First-principles data

With spin-polarised G0W0 from HSE06 (with PBE+U's spin-orbit coupling added), we obtain for AgMnF3 (silver manganese fluoride) (space group I4/mcm, tetragonal) (start: HSE06) a band gap by G0W0 from HSE06 with spin-orbit coupling of 4.38 eV and a splitting of the conduction edge between the spins by G0W0 from HSE06 with spin-orbit coupling of 0.00 eV.

With spin-polarised G0W0 from HSE06 (with PBEsol+U's spin-orbit coupling added), we obtain for ZnMn2OF4 (space group Imm2) (start: HSE06) a band gap by G0W0 from HSE06 with spin-orbit coupling of 5.64 eV, a splitting of the conduction edge between the spins by G0W0 from HSE06 with spin-orbit coupling of 0.00 eV and a margin from the conduction edge up to the lowest empty d level by G0W0 from HSE06 with spin-orbit coupling of 3.01 eV.

Calculations on rhombohedral FeF3 (space group R-3c) (start: HSE06) with spin-polarised G0W0 from HSE06 (with PBE+U's spin-orbit coupling added) yield a band gap by G0W0 from HSE06 with spin-orbit coupling of 7.95 eV, a splitting of the conduction edge between the spins by G0W0 from HSE06 with spin-orbit coupling of 0.00 eV and a margin from the conduction edge up to the lowest empty d level by G0W0 from HSE06 with spin-orbit coupling of 0.00 eV.

Calculations on CrAsO4 (space group I41md, tetragonal) (start: HSE06) with spin-polarised G0W0 from HSE06 (with PBE+U's spin-orbit coupling added) yield a band gap by G0W0 from HSE06 with spin-orbit coupling of 2.59 eV, a splitting of the conduction edge between the spins by G0W0 from HSE06 with spin-orbit coupling of 0.00 eV and a margin from the conduction edge up to the lowest empty d level by G0W0 from HSE06 with spin-orbit coupling of 2.05 eV.